Compound, Space group, System, Theory, Remark, Formation energy E_f [eV]
LaPd4Al, Cmmm, "neutral V(La), vs. pure elements, 36 atoms/cell", TM, doubtful: it includes the strain energy of another functional's geometry, 5.35
Zr5TaZn4, P4/mmm, "neutral V(Zn) (next to 1 Ta, 5 Zn and 8 Zr), vs. pure elements, 40 atoms/cell", r2SCAN, -, 1.76
V2MoFe, P4/mmm, "neutral C(i), vs. pure elements, 32 atoms/cell", r2SCAN, -, -0.68
Ca2MgPAs, Cmc2_1, "neutral V(As), vs. pure elements, 30 atoms/cell", PBEsol, -, 3.81